[HSE] AlW2, film with its surfaces parallel to the (11-20) planes, film thickness ~13 Å, {110}-oriented with respect to the parent cubic axes, Cu in place of the outermost Al: average DOS within approximately ±0.2 eV of the Fermi level = 0.517 states/eV per atom
[r²SCAN-L] IrLaSbO (No. 129): average DOS within approximately ±0.2 eV of the Fermi level = 0.331 states/eV per atom
[GGA-PBEsol] CoCu3Sn6 (P21/c), (001) surface, 9.1 Å film: average DOS within approximately ±0.2 eV of the Fermi level = 0.436 states/eV per atom
[rMS-RPBEl] ordered Ge0.5Si0.5C (No. 40): average DOS within approximately ±0.2 eV of the Fermi level = 0.252 states/eV per atom
[HSE] Al6Ga2Co (No. 189): average DOS within approximately ±0.2 eV of the Fermi level = 0.207 states/eV per atom
[HSE] (100) Mo6WNb2 surface (No. 12), 6.1 Å thin film: average DOS within approximately ±0.2 eV of the Fermi level = 0.638 states/eV per atom
[LDA] PdCo5 (No. 164): average DOS within approximately ±0.2 eV of the Fermi level = 1.162 states/eV per atom, spin polarization near the Fermi level = -70.62 %, maximum site-projected spin moment = 1.702 μB
[vdW-DF3-opt1] Ni3Bi2Te2 (C2/m): average DOS within approximately ±0.2 eV of the Fermi level = 0.618 states/eV per atom